First-principles data

LDA predicts that a neutral arsenic vacancy defect (VAs) (site 1 of 5) in Al3As5Ga3P in P1 (supercell size: 24 atoms, reference: pure elements) (remark: doubtful: it includes the strain energy of another functional's geometry) has a formation energy of 3.3 eV.
MACE-MPA-0 (machine-learned potential) predicts that NaO5PTe in P-1 has a formation energy of -2.0 eV/atom.
DSH predicts that tin substituting for silicon (SnSi) in wurtz-stannite Cu2HgS4Si (1/4 substitution) has a theoretical widest gap near the Fermi level of 2.014 eV and a theoretical gap between filled and empty levels of 2.014 eV.
HSE12s predicts that Au substituting for Ag in Ti3AgCu4 in Pmm2 (1 in 4) has a density of states within about 0.4 eV of the Fermi level of 0.587 states/eV per atom.
PBEsol+DMFT predicts that tin substituting for gallium (SnGa) (14-fold site) in Co4CrGa3 in P4/mmm (16.7% Sn doping) has a largest lasting moment of a d shell in the paramagnet of 2.030 μB and a largest instantaneous moment of a d shell of 2.738 μB.
HSE06 predicts that AlIn3ScTe6Y in C2 (remark: doubtful: it includes the strain energy of another functional's geometry) has an energy of mixing from YSc2In3Te6 and YAl2In3Te6 in the C2/m structure of 6.878 meV/atom.
r2SCAN predicts that boron substituting for carbon (BC) (site 3 of 7) in CSi in Cm (7.14% B doping) has a lattice constant a of 22.63 Å, a lattice constant b of 3.042 Å, a lattice constant c of 4.434 Å, a mean distance from the doped site to its 4 nearest neighbours of 1.787 Å and a change in volume per atom of 1.296 %.
rev-vdW-DF2 predicts that the (100) surface of GeIn2Pd5 in Pbam (5.6 Å thick) has a work function of 4.7 eV.
r2SCAN gives oxygen substituting for nitrogen (ON) in La2N2Ni in I4/mmm (1/10 substitution) (remark: doubtful: the average over energy may be far from the value at the Fermi level itself, and can even change the other way) a density of states within about 0.4 eV of the Fermi level of 0.237 states/eV per atom.
PBEsol predicts that a neutral molybdenum vacancy defect (VMo) in a sheet of HfMo2O8 (supercell size: 33 atoms, reference: pure elements) has a formation energy of 11.7 eV.
HSE06 gives a neutral sulfur antisite on the mercury site (SHg) in HgS2TeZn2 in P3m1 (24-atom simulation cell) (remark: doubtful: the moment doesn't fit the electron count, so bands are partly filled on this k-mesh) a theoretical widest gap near the Fermi level of 0.952 eV, a theoretical gap between filled and empty levels of 0.000 eV, a net spin moment of the cell of 1 μB and a largest spin moment on one atom of 0.255 μB.
HSE06 predicts that the (010) surface of Al4IrRh in C2/m (7.1 Å thick) (remark: doubtful: it includes the strain energy of another functional's geometry) has a surface energy of 2.3 J/m2.
MACE-MPA-0 (machine-learned potential) predicts that hydrogen substituting for oxygen (HO) (next to 2 Si) in K2NiF4-type Ca2O4Si (1/20 substitution) has a substitution energy of 5.7 eV.
LDA gives Pt2Si in P31m a density of states within about 0.4 eV of the Fermi level of 0.191 states/eV per atom.
SOGGA gives SrPd2Ga in P63/mmc a theoretical band gap of 0.0 eV.
r2SCAN+SOC predicts that the (001) surface of NZnZr2 in Cmcm (8.8 Å thick) has a density of states within about 0.2 eV of the Fermi level of 0.587 states/eV per atom.